{"compound": "Ca4AgSn3", "space_group": "P4/mmm", "method": "DFT (r2SCAN)", "4d orbital population per Ag atom (occupied states)": 9.9, "barycentre of the filled part of the Ag 4d band referenced to the Fermi energy [eV]": -4.92, "5s orbital population per Sn atom (occupied states)": 1.7, "barycentre of the filled part of the Sn 5s band referenced to the Fermi energy [eV]": -7.29, "5p orbital population per Sn atom (occupied states)": 3.7, "barycentre of the filled part of the Sn 5p band referenced to the Fermi energy [eV]": -2.01}
{"compound": "LaMgAl", "space_group": "P-62m", "method": "DFT (r2SCAN)", "5d orbital population per La atom (occupied states)": 2.3, "barycentre of the filled part of the La 5d band referenced to the Fermi energy [eV]": -1.61, "4f orbital population per La atom (occupied states)": 0.1, "barycentre of the filled part of the La 4f band referenced to the Fermi energy [eV]": -1.02, "3p orbital population per Al atom (occupied states)": 2.8, "barycentre of the filled part of the Al 3p band referenced to the Fermi energy [eV]": -1.46}
{"compound": "GaPTeSe3", "space_group": "P1", "method": "r2SCAN+rVV10", "5p orbital population per Te atom (occupied states)": 4.1, "normalized first moment of the occupied Te 5p projected density of states about the VBM [eV]": -2.09, "4p orbital population per Se atom (occupied states)": 4.3, "normalized first moment of the occupied Se 4p projected density of states about the VBM [eV]": -2.72}
{"compound": "La4Sb2AsTe", "space_group": "P2/m", "method": "r2SCAN+rVV10", "5d orbital population per La atom (occupied states)": 2.0, "4f orbital population per La atom (occupied states)": 0.2, "barycentre of the filled part of the La 4f band referenced to the Fermi energy [eV]": -1.95, "5s orbital population per Sb atom (occupied states)": 1.5, "barycentre of the filled part of the Sb 5s band referenced to the Fermi energy [eV]": -9.03, "5p orbital population per Sb atom (occupied states)": 3.7}
{"compound": "Ca2MgPt4Si3", "space_group": "P-4m2", "method": "DFT (r2SCAN)", "5d orbital population per Pt atom (occupied states)": 9.1, "barycentre of the filled part of the Pt 5d band referenced to the Fermi energy [eV]": -4.09, "3p orbital population per Si atom (occupied states)": 3.2, "barycentre of the filled part of the Si 3p band referenced to the Fermi energy [eV]": -3.93}
{"compound": "SrNiRuAs2", "space_group": "I-4m2", "method": "DFT (r2SCAN)", "4p orbital population per As atom (occupied states)": 3.9, "barycentre of the filled part of the As 4p band referenced to the Fermi energy [eV]": -4.21}
{"compound": "BiSe2 (bismuth diselenide)", "space_group": "C2/m", "method": "r2SCAN+rVV10", "6s orbital population per Bi atom (occupied states)": 1.9, "normalized first moment of the occupied Bi 6s projected density of states about the VBM [eV]": -10.29, "6p orbital population per Bi atom (occupied states)": 2.3, "4p orbital population per Se atom (occupied states)": 4.4, "normalized first moment of the occupied Se 4p projected density of states about the VBM [eV]": -2.34}
{"compound": "YbIrGe", "space_group": "Pnma", "method": "DFT (r2SCAN)", "4s orbital population per Ge atom (occupied states)": 1.2, "barycentre of the filled part of the Ge 4s band referenced to the Fermi energy [eV]": -9.41, "4p orbital population per Ge atom (occupied states)": 2.8, "barycentre of the filled part of the Ge 4p band referenced to the Fermi energy [eV]": -3.63}
{"compound": "Zr6PdAs2", "space_group": "P-62m", "method": "DFT (r2SCAN)", "4p orbital population per As atom (occupied states)": 3.8, "barycentre of the filled part of the As 4p band referenced to the Fermi energy [eV]": -3.82}
{"compound": "La8Rh5Pd", "space_group": "I-4", "method": "DFT (r2SCAN)", "5d orbital population per La atom (occupied states)": 2.1, "barycentre of the filled part of the La 5d band referenced to the Fermi energy [eV]": -2.03, "4f orbital population per La atom (occupied states)": 0.2, "barycentre of the filled part of the La 4f band referenced to the Fermi energy [eV]": -1.95, "4d orbital population per Rh atom (occupied states)": 8.4, "barycentre of the filled part of the Rh 4d band referenced to the Fermi energy [eV]": -2.34}
{"compound": "Ra2LuPuO6", "space_group": "Fm-3m", "method": "r2SCAN+U", "5f orbital population per Pu atom (occupied states)": 4.6, "normalized first moment of the occupied Pu 5f projected density of states about the VBM [eV]": -1.58, "2p orbital population per O atom (occupied states)": 4.9, "normalized first moment of the occupied O 2p projected density of states about the VBM [eV]": -2.01}
{"compound": "CaMg2Al2", "space_group": "I4/mmm", "method": "DFT (r2SCAN)", "3p orbital population per Al atom (occupied states)": 3.3, "barycentre of the filled part of the Al 3p band referenced to the Fermi energy [eV]": -1.80}
{"compound": "Ba3Rh2Sn3", "space_group": "Cmcm", "method": "DFT (r2SCAN)", "5p orbital population per Sn atom (occupied states)": 3.2, "barycentre of the filled part of the Sn 5p band referenced to the Fermi energy [eV]": -2.03}
{"compound": "CaNi2Cu", "space_group": "R3m", "method": "DFT (r2SCAN)", "3d orbital population per Ni atom (occupied states)": 9.0, "barycentre of the filled part of the Ni 3d band referenced to the Fermi energy [eV]": -1.74, "3d orbital population per Cu atom (occupied states)": 9.8, "barycentre of the filled part of the Cu 3d band referenced to the Fermi energy [eV]": -3.16}
{"compound": "Y5HfSb6", "space_group": "C2/m", "method": "r2SCAN+rVV10", "4d orbital population per Y atom (occupied states)": 2.0, "5d orbital population per Hf atom (occupied states)": 2.8, "barycentre of the filled part of the Hf 5d band referenced to the Fermi energy [eV]": -2.96, "5s orbital population per Sb atom (occupied states)": 1.5, "barycentre of the filled part of the Sb 5s band referenced to the Fermi energy [eV]": -9.66, "5p orbital population per Sb atom (occupied states)": 3.9}
{"compound": "KCaTaS4", "space_group": "P21/m", "method": "r2SCAN+rVV10", "3p orbital population per K atom (occupied states)": 6.0, "normalized first moment of the occupied K 3p projected density of states about the VBM [eV]": -12.70, "5d orbital population per Ta atom (occupied states)": 3.7, "3p orbital population per S atom (occupied states)": 4.8, "normalized first moment of the occupied S 3p projected density of states about the VBM [eV]": -1.73}